First-principles data

Task: estimate the r²SCAN+rVV10 result for C₉H₁₃NO₄ (Cc).
Answer: conduction-band effective mass 5.30 m_0

Task: estimate the r2SCAN result for La₈RuIn₃ (P6₃mc).
Answer: La 5d contribution to N(EF) in states per eV per La atom 0.56, La 4f contribution to N(EF) in states per eV per La atom 0.059, Ru 4d contribution to N(EF) in states per eV per Ru atom 0.30, In 5s contribution to N(EF) in states per eV per In atom 0.013 and In 5p contribution to N(EF) in states per eV per In atom 0.19

Q: What does r2SCAN give for CaIrIn2Ga2 (Pmma)?
A: The Vzz at the Ca nucleus is 1.97 ×10²¹ V/m², the calcium electric field gradient (EFG) asymmetry parameter is 0.89, the modulus of the calcium nuclear quadrupole coupling e²Qq/h is 1.94 MHz, the position of the highest-frequency peak in the calcium NQR spectrum is 0.381 MHz, the Vzz at the In nucleus is 8.02 ×10²¹ V/m² and the indium electric field gradient (EFG) asymmetry parameter is 0.02.

Q: What does r²SCAN+rVV10 give for TlCuThTe₃ (Cmcm)?
A: The Vzz at the Tl nucleus is -4.68 ×10²¹ V/m², the thallium electric field gradient (EFG) asymmetry parameter is 0.62, the Vzz at the Cu nucleus is -0.28 ×10²¹ V/m², the copper electric field gradient (EFG) asymmetry parameter is 0.80, the modulus of the copper nuclear quadrupole coupling e²Qq/h is 1.50 MHz and the position of the highest-frequency peak in the copper NQR spectrum is 0.827 MHz.

Q: What does r²SCAN+rVV10 give for C8H13NO5S (Cmc21)?
A: The atomic volume is 8.9 Å³ per atom.

Q: What does r2SCAN give for Mg₃PN (R3̄c)?
A: The Vzz at the Mg nucleus is -4.32 ×10²¹ V/m², the magnesium electric field gradient (EFG) asymmetry parameter is 0.22, the modulus of the magnesium nuclear quadrupole coupling e²Qq/h is 20.8 MHz, the position of the highest-frequency peak in the magnesium NQR spectrum is 6.17 MHz, the Vzz at the P nucleus is 0.54 ×10²¹ V/m² and the phosphorus electric field gradient (EFG) asymmetry parameter is 0.00.

Task: estimate the r2SCAN result for Sb-121 Mossbauer data on Au₅Ge₂Sb₂ (C2/m).
Answer: δ(Sb) relative to InSb -2.43 mm/s, quadrupole coupling eQV_zz at the Sb site -4.90 mm/s, Vzz at the Sb nucleus 11.2 ×10²¹ V/m² and antimony electric field gradient (EFG) asymmetry parameter 0.15

Task: estimate the r²SCAN+rVV10 result for Ca2NiZn (R3m).
Answer: volume-specific absorption cross-section σ_abs/V of a small sphere in H₂O (400–700 nm) 35 μm²/μm³ and volume-specific absorption cross-section σ_abs/V of a small sphere in H₂O (700–1350 nm) 8.6 μm²/μm³